First-principles data

RPBE//rev-vdW-DF2 run on elementary step AlFI2* → AlFI* + I* at the Al/Ni-terminated (110) surface of NiAl finished: transition-state energy referenced to the vapour-phase reactant = -0.97 eV
r²SCAN+rVV10//rev-vdW-DF2 run on SiF3CH3* → SiF2CH3* + F* on Si-terminated tetragonal MoSi2(112) with 14.5 F/nm² preadsorbed, slab cell with a surface area of 1.24 nm² (remark: the same calculation in rev-vdW-DF2 missed its lab check on clean surfaces' barriers; the layer has a lower arrangement that the search missed; the surface itself rearranges; counts from the reactant's rearranged layer; the top may be too high, as its layer is in a higher form than the reactant's; may include a further rebuilding of the surface) finished: transition-state energy referenced to the vapour-phase reactant = 2.09 eV, change in apparent activation energy relative to the clean surface, both measured from the gas phase = 1.45 eV
RPBE//rev-vdW-DF2 run on reaction N2H4* → 2 NH2* on Ir(111) precovered with 1.2 (MeCp) per nm², slab cell with a surface area of 1.61 nm² (remark: any barrier to entering the layer is left out) finished: transition-state energy referenced to the vapour-phase reactant = -0.20 eV
RPBE//rev-vdW-DF2 run on MoO2F2* → MoOF2* + O* on Mo(110) precovered with 23.2 B/nm², slab cell with a surface area of 1.12 nm² finished: transition-state energy referenced to the vapour-phase reactant = -0.09 eV
optB88-vdW//rev-vdW-DF2 run on reaction Ru(C6H6)(chd)* → Ru(cyclo[CCHCHCHCHCH])(chd)* + H* on Ru(0001) precovered with 1.3 C6H6 per nm², 1.59 nm² cell, chd: 1,3-cyclohexadiene (remark: the same calculation in rev-vdW-DF2 missed its lab check on clean surfaces' barriers; the barrier may be too high, as the path starts above the reactants' lowest state; any barrier to entering the layer is left out) finished: transition-state energy referenced to the vapour-phase reactant = -0.59 eV
RPBE//rev-vdW-DF2 run on SiCl2I2* → SiClI2* + Cl* step on ruthenium/silicon-terminated CsCl-type RuSi(110) (remark: the path may rise further; it probably has a faster way to split; only an estimate, as no saddle converged; further bonds break past the saddle) finished: transition-state energy referenced to the vapour-phase reactant = 0.34 eV
optB88-vdW//rev-vdW-DF2 run on scission of surface-bound RhH(CO)4 into surface-bound RhH(CO)3 and CO on Rh(111) (remark: the same calculation in rev-vdW-DF2 missed its lab check; the barrier may be far too high, as the path may not begin at the reactant's lowest pose; it probably has a faster way to split) finished: transition-state energy referenced to the vapour-phase reactant = -3.36 eV
r²SCAN+rVV10//rev-vdW-DF2 run on AlCl3(ads) → AlCl2(ads) + Cl(ads) on θ-CuAl2(001) (Al termination, Cu precoverage 21.9 nm⁻²), slab cell with a surface area of 1.46 nm² (remark: the same calculation in rev-vdW-DF2 missed its lab check on clean surfaces' barriers; the layer has a lower arrangement that the search missed; the barrier may be too high, as the path starts above the reactants' lowest state; the saddle has no imaginary mode on a rigid slab; the surface itself rearranges; counts from the reactant's rearranged layer; the top may be too high, as its layer is in a higher form than the reactant's; the layer is metastable; the saddle is mainly another motion than the bond's breaking) finished: transition-state energy referenced to the vapour-phase reactant = -2.92 eV, change in apparent activation energy relative to the clean surface, both measured from the gas phase = -1.45 eV
rev-vdW-DF2 run on formation of SiH3* and H* from SiH4* on the Co/Si-terminated CoSi(100) slab with Co preadsorbed at an areal density of 20.5 nm⁻², slab cell with a surface area of 1.17 nm² (remark: this method missed its lab check on clean surfaces' barriers; the barrier may be too low, as DFT didn't follow the whole path) finished: transition-state energy referenced to the vapour-phase reactant = -1.69 eV
RPBE//rev-vdW-DF2 run on C2H6(a) → C2H5(a) + H(a) on the Si-terminated (111) face of TiSi2, Strukturbericht C54 finished: transition-state energy referenced to the vapour-phase reactant = 1.85 eV
RPBE//rev-vdW-DF2 run on *SiF2I2 → *SiF2I + *I on NbSi2(10-12) (Si-terminated) (remark: the saddle is mainly another motion than the bond's breaking) finished: transition-state energy referenced to the vapour-phase reactant = 0.55 eV
RPBE//rev-vdW-DF2 run on elementary step HCN* → CN* + H* at the Si/Ti-terminated (0001) surface of Ti5Si3 (remark: the program warned about an electronic state) finished: transition-state energy referenced to the vapour-phase reactant = -1.43 eV
RPBE//rev-vdW-DF2 run on *SiCl3I → *SiCl2I + *Cl on CoSi2(111) (Si-terminated) finished: transition-state energy referenced to the vapour-phase reactant = 1.64 eV
RPBE//rev-vdW-DF2 run on dissociation of SiCl3N(C(CH3)(NCH(CH3)2))(CH(CH3)2)* into SiCl2N(C(CH3)(NCH(CH3)2))(CH(CH3)2)* and Cl* on Ni/Si-terminated NiSi(111) finished: transition-state energy referenced to the vapour-phase reactant = 2.08 eV
RPBE//rev-vdW-DF2 run on decomposition of adsorbed Al(N(CH3)2)2(Me-amd) to adsorbed Al(N(CH3)2)2 and adsorbed Me-amd on the Al/Co-terminated (110) surface of CoAl, Me-amd: N,N'-dimethylacetamidinate (remark: the program warned about an electronic state) finished: transition-state energy referenced to the vapour-phase reactant = 0.67 eV
RPBE//rev-vdW-DF2 run on reaction Al(CH3)2(Cp)* → Al(CH3)2* + (Cp)* on Al-terminated γ-TiAl(110) (remark: only an estimate, as no saddle converged; further bonds break past the saddle) finished: transition-state energy referenced to the vapour-phase reactant = 0.50 eV
optB88-vdW//rev-vdW-DF2 run on elementary step SiBr3I* + * → SiBr3* + I* on tetragonal WSi2(112) with Si termination (remark: the same calculation in rev-vdW-DF2 missed its lab check) finished: transition-state energy referenced to the vapour-phase reactant = -0.89 eV
rev-vdW-DF2 run on reaction SiI3N(C(CH3)(NCH3))(CH3)* → Me-amd* + SiI3* on Sc/Si-terminated ScSi(010) (axes c < a < b), Me-amd: N,N'-dimethylacetamidinate (remark: this method missed its lab check; it probably has a faster way to split; only an estimate, as no saddle converged; a reactant or product has no intact minimum) finished: transition-state energy referenced to the vapour-phase reactant = -1.71 eV